We ran r2SCAN+rVV10 on an O atom (in Cl2HMoO2; bonded to Mo) of reacted MoO2Cl2 (split into Cl2MoO (on H and Si) and O (on Si)) on Si(111):H with a single H on every topmost Si atom (areal coverage of 0.87 per square nanometer) (remark: other products may be lower) and found that its bond length d(O-Mo) is 1.65 Å and its z − z(top heavy atom of the adsorbate-free surface) is 2.7 Å.
We ran r2SCAN+rVV10 on an O atom (bonded to Mo) of intact adsorbed MoO2Cl2 on unpassivated germanium (100) in the p(2×2) tilted-dimer structure (areal coverage of 0.78 per square nanometer) and found that its bond length d(O-Mo) is 1.67 Å and its z − z(top heavy atom of the adsorbate-free surface) is 2.5 Å.
When an O atom (in ClMoO2; bonded to Mo) of the adsorbed product of the step N-H* + MoO2Cl2 → N-MoO2Cl* + HCl on GaN(10-10), with one NH2 on each top Ga and one H on each top N (coverage 1.01 per nm²) is calculated with r2SCAN+rVV10 (remark: the product may have lower forms), the bond length d(O-Mo) is 1.69 Å and the z − z(top heavy atom of the adsorbate-free surface) is 2.7 Å.
When an O atom (bonded to Mo, and to Ru of the surface) of intact adsorbed MoOCl4 on Ru(0001), with a quarter layer of O in hcp hollows (2×2) (coverage 0.99 per nm²) is calculated with r2SCAN+rVV10 (remark: at best metastable, as a reacted form is lower), the bond length d(O-Mo) is 1.74 Å, the adsorbate–surface O–Ru bond length is 2.13 Å and the z − z(top heavy atom of the adsorbate-free surface) is 0.9 Å.
When an O atom (bonded to Mo, and to Ga of the surface) of intact adsorbed MoO2Cl2 on pristine am-InGaZnO4 surface (areal coverage of 0.86 per square nanometer) is calculated with r2SCAN+rVV10 (remark: one small patch, and a learned potential made the glass; partly dissociated, with a bond stretched by over 18%; at best metastable, as a reacted form is lower), the bond length d(O-Mo) is 1.73 Å, the adsorbate–surface O–Ga bond length is 2.21 Å and the z − z(top heavy atom of the adsorbate-free surface) is 0.0 Å.
We ran r2SCAN+rVV10 on an O atom (in MoO2; bonded to Mo) of the adsorbed product of the step MoO2Cl* → MoO2* + Cl* (earlier: MoO2Cl2 dissociates at its bond to Cl) on adsorbate-free Ir (111) facet (areal coverage of 0.98 per square nanometer) (remark: the product may have lower forms) and found that its bond length d(O-Mo) is 1.69 Å and its z − z(top heavy atom of the adsorbate-free surface) is 3.5 Å.
We ran r2SCAN+rVV10 on an O atom (bonded to Mo) of intact adsorbed MoO2Cl2 on fluorinated (001)-oriented m-HfO2 slab with 7.6 bridge-bonded F atoms per nm² (areal coverage of 0.95 per square nanometer) (remark: one of several forms of this termination; the surface is metastable, as it has a lower form; partly dissociated, with a bond stretched by over 18%) and found that its bond length d(O-Mo) is 1.66 Å and its z − z(top heavy atom of the adsorbate-free surface) is 2.4 Å.
When an O atom (in ClMoO2; bonded to Mo) of the adsorbed product of the step MoO2Cl2 → MoO2Cl* + Cl* on bare (101) surface of anatase TiO2 (areal coverage of 0.86 per square nanometer) is calculated with r2SCAN+rVV10 (remark: the product may have lower forms), the bond length d(O-Mo) is 1.67 Å and the z − z(top heavy atom of the adsorbate-free surface) is 2.9 Å.